NASICON-type RbTi$_{2}$(PO$_{4}$)$_{3}$ by HSE06 -> theoretical direct gap E$_{g}$^dir 4.48 eV, theoretical E$_{gap}$ with SO coupling 4.44 eV
triclinic NiP$_{4}$O$_{11}$ (P$\bar{1}$) by HSE06 -> theoretical direct gap E$_{g}$^dir 5.87 eV